{"compound": "bare Pt(111) surface", "system": "one impact of a neutral 6.8 eV Xe atom, 30° off normal, 0 K slab, initial line of flight 1.24 and 1.32 Å from two Pt atoms of the top layer, depth z positive into the slab from the outermost host atom", "method": "r²SCAN molecular dynamics", "remark": "one trajectory, not a mean", "kinetic energy (KE) of the substrate atoms at a simulation time of 366.9 fs [eV]": 1.55}